## 3C-SiC (F-43m), Mg on Si's site, net spin 2 μB at charge 0 and 1 μB at charge -1
HISS results
remark: such values missed their lab check
emission linewidth at 0 K for electron capture by the 0 charge state: 0.43 eV
PL FWHM (0 K, hole capture, initial charge -1): 0.39 eV

## m-HfO2, complex formed by interstitial O and interstitial H, total magnetic moment 1 μB for q = 0 and 0 μB for q = -1
DD-r²SCAN results
remark: one charge is never the lowest (negative U); such values missed their lab check
emission linewidth at 0 K for electron capture by the 0 charge state: 0.64 eV